crystal	symmetry	functional	elastic constant C44 [GPa]	maximum zone-centre phonon frequency ω_max of the modelled cell [cm-1]	Poisson's ratio (Hill)	polycrystalline longitudinal elastic wave velocity v_l [km/s]	polycrystalline shear wave velocity [km/s]	Debye temperature from elastic constants [K]
PbSnFeLiO6	No. 146	SevenNet-0 (machine-learned potential)	46.72	561.0	0.278	4.873	2.703	390.0